Computed values

crystal; symmetry; system; theory; remark; transverse speed of sound in a polycrystal [km/s]; elastic Debye temperature [K]; expt.
triclinic CuAg3Si2Se6; P1, #1; -; PET-OMat-S (machine-learned potential); -; 1.785; 206.1; -
orthorhombic molybdenum borocarbide; Amm2, #38; -; DFT-HSE06; -; 4.082; 633.8; Mo2BC (complex orthorhombic, Cmcm): Debye temperature 529 K (calorimetric, nominal composition)
tetragonal FeCo2Mg4; I4/mmm, #139; -; DFT-r2SCAN; doubtful: it relaxed to a cell whose proportions differ from the given one's by over 8%; 3.240; 414.8; -
monoclinic SnCSi3; Cm, #8; -; PET-OMAD-S (machine-learned potential); -; 3.762; 477.5; -
tetragonal MnPt4; I4/m, #87; -; DFT-HSE06; not the ground state; 2.105; 283.7; -
orthorhombic Al3NP2; Imm2, #44; -; DFT-PBEsol; -; 4.664; 608.2; -
orthorhombic ordered Sn0.2Ge0.8; Imma, #74; -; DFT-PBEsol; -; 2.594; 292.6; -
Cd2SnSiAsSb3; P1; -; DFT-PBEsol; -; 1.974; 210.7; -
monoclinic Ta4Cu3AgAl4; P2/m, #10; -; MACE-MPA-0 (machine-learned potential); -; 3.032; 408.7; -
orthorhombic PdPtSe2; Pmmm, #47; -; DFT-PBEsol; -; 1.425; 173.6; -
orthorhombic Ba2Ag2SO3; Fmmm, #69; -; DFT-PBEsol; -; 2.324; 291.4; -
B2NP; P-4m2; -; GFN1-xTB (tight binding); -; 7.822; 1240; -
triclinic Ag2InGaTeSe3; P1, #1; -; MACE-MPA-0 (machine-learned potential); -; 1.559; 170.2; -
hexagonal AlCo3Ge2; P6/mmm, #191; -; DFT-PBEsol; -; 3.630; 506.6; -
cubic FeRu3Si4; Im-3m, #229; -; DFT-PBEsol; -; 3.770; 550.0; -
InAl2P2Sb; I-4m2; -; DFT-PBEsol; -; 2.973; 338.1; -
orthorhombic Fe6Ni3SiGe2; Imm2, #44; -; PET-OMat-S (machine-learned potential); -; 2.426; 359.2; -
cubic Ir2CuAl; Fm-3m, #225; -; DFT-PBEsol; -; 2.692; 380.8; -
Fe2Ni4MgHgN2; I4/mmm; -; MACE-MPA-0 (machine-learned potential); -; 2.668; 392.5; -
monoclinic Sr4PbTe4Se; Cm, #8; -; SevenNet-l3i5 (machine-learned potential); -; 1.758; 175.8; -
tetragonal lanthanum vanadate; I4_1/a, #88; C2/c starting geometry; DFT-r2SCAN; -; 3.035; 426.5; -
Fe3PbSb2; P-6m2; -; DFT-PBEsol; -; 2.189; 276.6; -
rhombohedral Y3Lu3WO12; R3, #146; -; PET-OMAD-S (machine-learned potential); -; 2.866; 404.0; -
monoclinic K2PbBr4; C2/m, #12; -; optPBE-vdW; doubtful: it relaxed to a cell whose proportions differ from the given one's by over 8%; 1.282; 129.1; -